- nickel metaphosphate [#15]: r2SCAN+U elastic constant (C44) 74.3 GPa, elastic constant (C55) 46.8 GPa, elastic constant (C66) 50.0 GPa, elastic constant (C15) 3.7 GPa, elastic constant (C25) -4.5 GPa, elastic constant (C35) 1.8 GPa